Simulation summary

Calculations on the reaction HfI4 → HfI3* + I* at a full inhibitor layer of trimethoxy(propyl)silane (bound by Si(nPr)(OMe)3 → SiC6H15O3* + ½ H2; 1.9 per nm²), less one molecule per cell, on bare Ru(0001) surface (1.57 nm² surface unit cell) with optB88-vdW//r2SCAN+rVV10 (remark: not checked against measurements) yield a reaction energy to the adsorbed products, relative to the separated reactants of -4.25 eV.

Calculations on the electron-impact fragmentation of SnH2Cl2 gas into the cation SnHCl2⁺ and the atomic anion H⁻ with B2GP-PLYP-D3(BJ)//ωB97X-D3(BJ) (remark: not checked against measurements) yield a thermochemical threshold E_th(0 K) of 10.65 eV.

Calculations on N_i in monoclinic IGZO (P2/m) (Ga and Zn ordered in rows, charge +2, spin 1/2, about Cs symmetry, nucleus: In with 6 O at 2.10 to 2.39 Å, 3.07 Å from the atom with the most spin, mean of 2 alike) with r2SCAN on HSE06 geometries (remark: the sign means little, as η is near 1) yield a quadrupolar coupling constant C_Q of ¹¹⁵In of 186 MHz.

Calculations on Ru on Al's site in alpha-Al2O3 (R-3c) (net spin 3 μB at charge +2 and 2 μB at charge +1) with HSE06 (remark: such values missed their lab check) yield a spectral width of the emission at T = 0 K (e⁻ capture, initial q = +2) of 0.71 eV.

With r2SCAN+rVV10, we obtain for wurtzite GaN co-doped with Mg (16.7% of cation sites) and Zr (16.7% of cation sites) (zero stress, one Ga32Mg8Zr8N48 SQS supercell, best unconstrained minimum-energy path found for switching 48 f.u.) (remark: not checked against measurements) a polarization reversal barrier of 89.4 meV per formula unit.

With scalar-relativistic MP2, we obtain for a single gas-phase pair of neutral O and Ar atoms (energy: CM frame, scattering: classical, potential: repulsive part, state: lowest found) (remark: not checked against measurements) a cross section for momentum transfer at an energy of 100 eV of 2.04 Å², a cross section for momentum transfer at an energy of 300 eV of 1.21 Å², a cross section for momentum transfer at an energy of 1000 eV of 0.529 Å² and a cross section for momentum transfer at an energy of 3000 eV of 0.209 Å².

With PBE0-D3(BJ), we obtain for the gas-phase reaction GaCl2(OtBu) → GaCl(OtBu) + Cl an interatomic distance from gallium to the chlorine atom of the leaving ligand in the reactant of 2.120 Å, a cumulative Wiberg-Mayer bond order of the leaving ligand to the remaining fragment of 0.95, a relaxed force constant of the dissociating bond of 248 N/m, an atoms-in-molecules (AIM) charge on the leaving ligand in the reactant of -0.57 e and a vertical electronic dissociation energy (unrelaxed fragments) of 412 kJ mol⁻¹.

Calculations on Cr_B in c-boron arsenide (1 × 10^20 defects per cm^3, each with charge +1 and 2 unpaired electrons, no phonon scattering by free carriers) with PBEsol (partly with r2SCAN force constants) + T-matrix and Boltzmann transport (remark: the same calculation in r2SCAN missed its lab check on dopants that give free carriers; leaves out scattering by the defect's spin or reorientation; from a small supercell, whose images affect the defect strongly) yield a phonon thermal conductivity degradation (T = 300 K) of 90 % and an excess thermal resistivity at 300 K of 7.3 m K/kW.

With RPBE ΔSCF on r2SCAN+rVV10 geometries, we obtain for a surface O atom (bonded to 3 Ti; accepting an H bond from N; 0.1 Å below the adsorbate-free surface's top heavy atom) beside intact adsorbed NMe3 on O-terminated TiN(111) (1 ML of O on the sites of the next N layer, with H on one third of the O atoms) (adsorbed at a surface density of 1.08 × 10¹⁴ per cm²) (remark: its lab check passed, but had no case like this; an idealized termination; the hole is probably overscreened in this small cell) an O 1s core-level binding energy relative to E_F (calibrated against one experimental peak) of 530.57 eV.

Calculations on a Zr atom (bonded to 4 Cl, and to 2 O of the surface) of intact adsorbed ZrCl4 on OH- and H-passivated Si(100)-2×1 (one of each per dimer, OH lining one side of the row and H the other) (adsorbed at a surface density of 0.85 × 10¹⁴ per cm²) with r2SCAN on r2SCAN+rVV10 geometries yield a Q_Bader of Zr (ground state) of 2.43 e.

Calculations on initially clean monoclinic HfO2(-111) with 6.9 HF per nm² adsorbed (surface unit cell of 1.31 nm²) with r2SCAN+rVV10 (remark: a rebuilt layer, which a real surface needn't reach) yield a highest occupied energy level of the slab with respect to vacuum of -7.27 eV and an E_LUMO − E_vac of the slab of -2.87 eV.

With TASK on r2SCAN geometries, we obtain for P-doped 4H-SiC (P6₃mc, 1.3×10²¹ cm⁻³, 2.78% of Si sites substituted) (periodically repeated neutral dopants, k site coordinated by 4 C, r2SCAN lattice constants of the pristine host, site symmetry 3m, no SOC) (remark: the same calculation in HSE06 missed its lab check; another form is close in energy, and other methods may prefer it) an optical effective mass m*_opt from rigidly filling the undoped host's conduction band with as many electrons of 0.428 m₀ and a rigid-band unscreened plasma energy of the pristine host at equal electron density of 2.08 eV.

With rev-vdW-DF2, we obtain for MoOCp adsorbed on Mo(110) a shortest bond between an Mo atom of the adsorbate and an Mo atom of the surface of 2.42 Å, a d(C_ads–Mo_surf), shortest of 2.29 Å, a d(H_ads–Mo_surf), shortest of 2.12 Å, a d(O_ads–Mo_surf), shortest of 2.10 Å, a longest Mo-C bond length in the adsorbate of 2.40 Å and a maximum C-C bond length within the adsorbate of 1.51 Å.

With PBEsol, we obtain for Fe_i in 4H-silicon carbide (4H, q = +2) a radial distance R of the 3 nearest Si atoms from Fe of 2.11 Å, a force constant k of the Fe–Si stretch (3 nearest Si atoms) of 13.2 eV/Å², a radial distance R of the 3 nearest C atoms from Fe of 2.12 Å, a force constant k of the Fe–C stretch (3 nearest C atoms) of 5.8 eV/Å², an iron–carbon separation for the 4th to 6th closest neighbouring carbon atoms of 2.18 Å and a radial spring constant between iron and the 4th to 6th closest carbon atoms of 3.4 eV/Å².

Calculations on atomic Cl adlayer on Si-terminated Mo3Si(110) (1.35 nm² surface supercell) with rev-vdW-DF2 yield a work function at a coverage of 0.7 per nm² of 4.84 eV, a Bader net charge per adsorbed species (mean) at 0.7/nm² of -0.67 e, a work function at a coverage of 3.0 per nm² of 5.03 eV, a Bader net charge per adsorbed species (mean) at 3.0/nm² of -0.66 e, a work function at a coverage of 4.4 per nm² of 5.11 eV and a Bader net charge per adsorbed species (mean) at 4.4/nm² of -0.65 e.

Calculations on an O atom (bonded to 1 In and 2 Ga at 1.90 to 2.07 Å) in amorphous In-Ga oxide (In:Ga = 1:1) (defect-free, quenched sample 1) with HSE06 on r2SCAN geometries (remark: such values missed their lab check; a learned potential made the glass) yield a C_Q(¹⁷O) of 5.96 MHz.

Calculations on the reaction O-H* + EtI → O-C2H5* + HI (EtI = iodoethane) on amorphous SiO2 film surface with an areal OH density of 4.1/nm² (A = 1.45 nm², P = 10 Pa) with transition-state theory on HSE06-D3(BJ)//r2SCAN+rVV10 (remark: r2SCAN+rVV10 missed its lab check on sticking probabilities; one patch of a glass that a learned potential made; the slab has a lower form) yield a log10 of the net rate per site in s⁻¹ at 150 °C, ignoring competing reactions of -15.5, a log10 of the net rate per site in s⁻¹ at 250 °C, ignoring competing reactions of -12.4, a log10 of the net rate per site in s⁻¹ at 350 °C, ignoring competing reactions of -10.3 and a log10 of the net rate per site in s⁻¹ at 450 °C, ignoring competing reactions of -8.8.

With LAK on r2SCAN geometries, we obtain for an O atom (bonded to 4 In; 3.05 Å from the defect) at an O vacancy (charge +2; the missing O was bonded to 3 In; nearest metals In at 2.3 Å, In at 2.3 Å, In at 2.5 Å, In at 3.1 Å and In at 3.2 Å) in amorphous 10:1:1 indium-gallium-zinc oxide (remark: such values missed their lab check; a learned potential made the glass) a C_Q(¹⁷O) of 2.98 MHz.

Calculations on H2 adsorbed on a-Si3N4 (4.3 NH2/nm², 4.3 NH/nm²) after the reaction N-H* + WCl5 → N-WCl4* + HCl (1.16 nm² surface unit cell) with HSE06-D3(BJ)//r2SCAN+rVV10 (remark: not checked against measurements; one patch of a glass that a learned potential made; the slab has a lower form) yield an energy change on adsorption of the intact molecule (negative if bound) of -0.07 eV.

With PBEsol, we obtain for perovskite SrTiO3 with 2 substitutional Ta_Ti and 1 V_Sr in 8 formula units (lowest-energy configuration found, zero stress, space group P2, pseudocubic axes a ≤ b ≤ c, single-domain response at 0 K and constant strain) (remark: the same calculation in r2SCAN+rVV10 missed its lab check; a very soft mode makes the permittivity uncertain along one axis; the cell is polar, so this may be a frozen ferroelectric's response; omits the quantum motion that keeps real SrTiO3 non-polar) an average static dielectric constant of 261, a static k-value in the a direction of 347, a static relative permittivity along the b axis of 377 and a static permittivity ε_c of 59.5.

With RPBE, we obtain for Bi solute at a Σ17 [001](410) symmetric tilt GB in fcc Cu (areal solute density 1/0.79 nm⁻²) (remark: only its sign in r2SCAN was checked against measurements) a solute-induced change in the work of separation per solute atom in the Rice-Wang model, lowest-energy site on either fracture surface (negative = embrittling) of -1.13 eV.

Calculations on a C atom (in C2H6Ga; bonded to 3 H and Ga; one of 2 alike) of reacted GaMe3 (split into C2H6Ga (on Ge) and CH3 (on Ge)) on bare Ge(100) p(2×2) surface with tilted dimers (adsorbed at a surface density of 0.78 × 10¹⁴ per cm²) with r2SCAN+rVV10 (remark: other products may be lower) yield an internuclear distance of the carbon-hydrogen bond of 1.09 Å, an internuclear distance of the carbon-gallium bond of 1.96 Å and a vertical position with respect to the top non-H surface atom prior to adsorption of 2.5 Å.

With scalar-relativistic r2SCAN, we obtain for a single gas-phase pair of neutral Si and Tc atoms (lowest electronic state found, positive when Tc carries the partial positive charge) a net electric dipole at a pair distance of 1.1 Å of 1.91 D, a net electric dipole at a pair distance of 1.2 Å of 2.03 D, a net electric dipole at a pair distance of 1.3 Å of 1.20 D, a net electric dipole at a pair distance of 1.4 Å of 0.52 D, a net electric dipole at a pair distance of 1.5 Å of -0.04 D and a net electric dipole at a pair distance of 1.6 Å of 0.59 D.

With HISS + transition-state theory with a kT/h prefactor, we obtain for an O vacancy near the interface of amorphous SiO2 on amorphous InGaZnO4 (2.2 Å into the amorphous InGaZnO4 from interface 1, total charge +1, reaction: H in the O vacancy → the vacancy + H on a nearby anion) (remark: one path at one site in one model; an end point may not be fully relaxed; may include a change elsewhere in the stack; the products have a lower arrangement; not checked against measurements) a log10 of the reverse-reaction rate per second with zero-point vibrational energy correction, 125 °C of -2.8 and a log10 of the reverse-reaction rate per second with zero-point vibrational energy correction, 400 °C of 3.9.